First-principles data

| Compound | Symmetry | Case | Method | Remark | Defect formation energy [eV] |
|---|---|---|---|---|---|
| Hf6PtBi | Pm-3 | neutral Bi vacancy, 32-atom cell, from the pure elements | PET-OMat-S (machine-learned potential) | - | 2.76 |
| Sn3Ge4 | P-1 | neutral Sn interstitial, 28-atom cell, Ge-rich | HSE06 | doubtful: it includes the strain energy of another functional's geometry | 2.77 |
| Mg14GaSn | No. 187 | neutral antisite Ga on the Mg sublattice (Ga_Mg) (next to 12 Mg), 32-atom host supercell, chemical potentials taken from the elemental phases | LDA | doubtful: it includes the strain energy of another functional's geometry | -0.30 |
| CrCuAl2 | No. 123 | neutral missing Cr atom (v_Cr), 32-atom host supercell, chemical potentials taken from the elemental phases | MACE-MPA-0 (machine-learned potential) | - | 0.24 |
| Mn2RuC6N6 | P-31m | neutral N-on-C antisite, 30-atom cell, from the pure elements | PBEsol | - | 0.55 |
| Zn7S5SeTe | R3m | neutral S interstitial, 42-atom cell, from the pure elements | r2SCAN | - | 1.26 |
| MgV4O8 | No. 6 | neutral antisite Mg on the vanadium sublattice (Mg_V) (site 4 of 4), 26-atom host supercell, chemical potentials taken from the elemental phases | r2SCAN | - | -0.50 |
| Pt5S4Se3Te3 | P1 | neutral Pt vacancy (next to 2 S, 2 Se and 2 Te), 30-atom cell, from the pure elements | rMS-RPBEl | doubtful: it includes the strain energy of another functional's geometry | 1.85 |